According to PBEsol, Mg₂Ag₃In (space group Cmmm) has an E_form of -0.2 eV/atom.

At the PET-OMat-S (machine-learned potential) level, MgZrPdCu (space group F-43m) shows an E_form of -0.4 eV/atom.

According to r2SCAN, BeZnGe₂N₄ (space group Ama2) (remark: doubtful: two programs disagree under PBEsol) has an E_form of -0.5 eV/atom.

According to BEEF-vdW, CaLa₂Ni₄Ga₂ (space group C2/m) (remark: doubtful: it includes the strain energy of another functional's geometry) has an E_form of -0.4 eV/atom.